Computed values

Within r2SCAN+rVV10, diamond(100)-(2×1), with one H on each dimer atom, after replacing 11.9 H per nm² by Br (1.01 nm² slab cell) (remark: a rebuilt layer, which a real surface needn't reach; from a provisional projection) is found to have a bond-averaged Br-C ICOHP for added Br atoms with C coordination number 1 of -7.10 eV and a mean ICOBI per Br–C bond, added Br with 1 C neighbors of 0.98.